Calculated properties

one Nb atom on a free-standing 1H-WS₂ sheet with a WS3 vacancy complex cut from the top side, three S neighbours of the missing W being absent (in its adsorbed configuration, reached from the upper face) was studied in r²SCAN+rVV10, where its Bader partial charge of niobium equals 1.27 e, its local magnetic moment on the Nb atom from Hirshfeld partitioning equals 0.14 μ_B, its total magnetization equals 1 μ_B, its closest Nb–S distance equals 2.44 Å and its closest Nb–W distance equals 2.69 Å.

Ti-site Nb at a (001) planar stacking fault (SF) in TiSi₂ [Fddd] (1/4[110] shift, indexed in the cell with c > a > b) was studied in r2SCAN, where its Q_Bader(Nb), site nearest the fault plane equals 0.85 e, its shortest interatomic distance from Nb at the site adjacent to the fault plane (closest site) equals 2.585 Å, its QTAIM charge of Nb at a site remote from the fault equals 0.85 e, its Nb nearest-neighbour distance far from the fault plane equals 2.581 Å and its relaxation volume at a bulk-like site far from the fault plane equals 1.6 Å3.

Within r2SCAN, interstitially incorporated Nb in amorphous WN (starting positions at the largest voids, after relaxation, mean over sites) (remark: a learned potential made the glass) is found to have a Bader effective charge of Nb at the easiest hop's saddle, positive for electron loss of 1.77 e, a Nb Bader volume in the transition state for the lowest-barrier migration hop of 12.3 Å3, a magnetic moment of Nb at the easiest hop's saddle of 0.0 μ_B and a nearest-neighbour distance of Nb at the saddle point of the lowest-barrier hop of 1.99 Å.

Within r2SCAN, Nb substituting for Mo at the unstable stacking fault for 1/2[111̄] slip on (112) in Mo [Im3̄m] is found to have a Q_Bader(Nb), site nearest the fault plane of 0.64 e, a shortest interatomic distance from Nb at the site adjacent to the fault plane (closest site) of 2.745 Å, a QTAIM charge of Nb at a site remote from the fault of 0.68 e, a Nb nearest-neighbour distance far from the fault plane of 2.748 Å and a relaxation volume at a bulk-like site far from the fault plane of 2.0 Å3.